Re4Te3S5 [R3m] by r2SCAN+rVV10 -> volume 20.4 Å³ per atom